## ordered Hf0.25Zr0.25Ti0.5Si2 (C222), neutral Si vacancy (next to 2 Hf, 9 Si and 3 Ti), periodic cell with 36 atoms
GGA-PBEsol results
mean outward shift of the defect site's first shell of neighbours: -0.033 Å
largest shift of a host atom: 0.406 Å

## Zr6CN5 (P2/m), neutral N vacancy (site 3 of 3), 24-atom cell
GGA-PBEsol results
mean outward shift of the defect site's first shell of neighbours: 0.056 Å
largest shift of a host atom: 0.057 Å

## InGa2P3 (P6_3mc), neutral In vacancy, periodic cell with 36 atoms
r²SCAN results
mean outward shift of the defect site's first shell of neighbours: -0.253 Å
largest shift of a host atom: 0.370 Å

## Ga6P2AsSb3 (Pm), neutral Ga vacancy (site 1 of 6), periodic cell with 24 atoms
GGA-PBEsol results
mean outward shift of the defect site's first shell of neighbours: -0.312 Å
largest shift of a host atom: 0.439 Å

## ordered Ga0.5Al1.5O3 (R3), neutral Al on the Ga site, periodic cell with 40 atoms
DFT-LDA results
mean outward shift of the defect site's first shell of neighbours: -0.050 Å
largest shift of a host atom: 0.062 Å

## ordered Sn0.5Si0.5O2 (Cmmm), neutral O vacancy (4-fold site), biaxially strained by +1.5% in the (010) plane (tetragonal {110}), cell of 24 atoms
GGA-PBEsol results
mean outward shift of the defect site's first shell of neighbours: -0.212 Å
largest shift of a host atom: 0.775 Å

## zinc-blende Si0.5Ge0.5, neutral Si vacancy, periodic cell with 32 atoms
r²SCAN results
mean outward shift of the defect site's first shell of neighbours: -0.093 Å
largest shift of a host atom: 0.093 Å

## ordered Mg0.5Cd0.5TiO3 (R3), neutral Ti on the Mg site, periodic cell with 40 atoms
GGA-PBEsol results
mean outward shift of the defect site's first shell of neighbours: -0.072 Å
largest shift of a host atom: 0.087 Å

## ScTaC2 (P6_3/mmc), neutral Sc on the Ta site, periodic cell with 32 atoms
GGA-PBEsol results
mean outward shift of the defect site's first shell of neighbours: 0.051 Å
largest shift of a host atom: 0.317 Å

## ScAgSn (P31m), neutral Sn vacancy (next to 6 Ag and 3 Sc), periodic cell with 27 atoms
r²SCAN results
mean outward shift of the defect site's first shell of neighbours: -0.315 Å
largest shift of a host atom: 0.560 Å

## MnBiS2Cl (C2/m), neutral Bi on the Mn site (next to 4 Cl and 2 S), periodic cell with 30 atoms
GGA-PBEsol results
mean outward shift of the defect site's first shell of neighbours: 0.186 Å
largest shift of a host atom: 0.206 Å

## ordered In0.25Ga0.25Al0.5N (Cm), neutral N on the Ga site, periodic cell with 32 atoms
GGA-PBEsol results
mean outward shift of the defect site's first shell of neighbours: 0.074 Å
largest shift of a host atom: 0.302 Å